DFT results

Q: What does r²SCAN+U give for HgMn3O7 (space group P-1, #2)?
A: The formation energy per atom is -1.57 eV/atom.